Q: What does r2SCAN+U give for BaFe(AsO4)2 (C2)?
A: The Ba 5p PDOS per atom integrated over occupied states is 6.0, the normalized first moment of the occupied Ba 5p projected density of states about the VBM is -10.37 eV, the Fe 3d PDOS per atom integrated over occupied states is 5.6, the normalized first moment of the occupied Fe 3d projected density of states about the VBM is -5.59 eV, the As 4s PDOS per atom integrated over occupied states is 0.5 and the normalized first moment of the occupied As 4s projected density of states about the VBM is -8.22 eV.

Task: estimate the r2SCAN+rVV10 result for Bi₃K₃S₈U (R3̄m, #166).
Answer: formation energy per atom -1.1 eV per atom

Q: What does DFT (r2SCAN) give for BaPd2Zn2 (I4/mmm)?
A: The average Bader volume of Ba is 25.5 Å^3, the average Bader volume of Pd is 24.1 Å^3 and the average Bader volume of Zn is 16.1 Å^3.

Task: estimate the hybrid DFT (HSE06) result for NaNp₃O₁₂Tl₄ (Im3̄m, #229).
Answer: calculated VBM–CBM gap 0.0 eV